Calculated properties

We ran HSE06 on the (11-1) surface of CaMg5Se6 [C2/m] (ending in Se over 2 Mg, from the bulk band edges) and found that its valence band maximum below the vacuum level is 6.3 eV. When a (001)-oriented surface of Sr₃ZnCoO₆ [C2/c, no. 15] (terminated by Sr over O, from the bulk band edges) is calculated with r2SCAN+U, the valence band maximum below the vacuum level is 4.2 eV.